At the r2SCAN ΔSCF level, a tin substitutional on zinc (Sn_Zn) in cubic zinc(II) selenide (charge +2, atom: Sn with 4 Se at 2.56 Å, part of the defect) (remark: such values missed their lab check, which had only other elements) shows an initial-state component of the Sn 3d XPS chemical shift, referenced to tin substituting for zinc in the 0 charge state of 2.37 eV.